r2SCAN predicts that K2LaBiSe4 (P2/m) has an energy of formation of -1.5 eV/atom. PET-MAD-S 1.6 (machine-learned potential) gives Mg2Cd2HgTe5 (#44) an energy of formation of -0.7 eV/atom. r2SCAN gives CuBiSF2 (#63) an energy of formation of -1.5 eV/atom. LDA gives MoReSn2S8 (#187) (remark: doubtful: it includes the strain energy of another functional's geometry) an energy of formation of -0.4 eV/atom. PBEsol predicts that Sr2CaIn4O9 (#155) has an energy of formation of -2.1 eV/atom. LDA predicts that RbAg3Br6 (P1) (remark: doubtful: it includes the strain energy of another functional's geometry) has an energy of formation of -0.8 eV/atom. MACE-MPA-0 (machine-learned potential) gives NiSn4 (P4/nbm) an energy of formation of -0.1 eV/atom. OFR2 gives MgLaAu4Zn2 (#166) (remark: doubtful: it includes the strain energy of another functional's geometry) an energy of formation of -0.5 eV/atom. r2SCAN gives Fe4Co8In3Ga (Pm-3m) an energy of formation of -0.1 eV/atom. r2SCAN gives CuAlF6 (#148) an energy of formation of -2.7 eV/atom. PET-MAD-S 1.6 (machine-learned potential) predicts that Ca2PtAu (#11) has an energy of formation of -0.9 eV/atom. PBEsol predicts that a nanosheet of disodium hexachloropalladate (#148) (1L) (remark: doubtful: it includes the strain energy of another functional's geometry) has an energy of formation of -1.1 eV/atom. rMS-RPBEl gives ScAg3P2O8 (#12) an energy of formation of -1.7 eV/atom. HSE06 gives Sr3HfAl2O9 (#164) an energy of formation of -2.8 eV/atom. PBEsol gives Ba4Pt4Ga6SnPb (#1) an energy of formation of -0.7 eV/atom. HSE06 predicts that Y2ZnAl (#225) (remark: doubtful: it includes the strain energy of another functional's geometry) has an energy of formation of -0.5 eV/atom.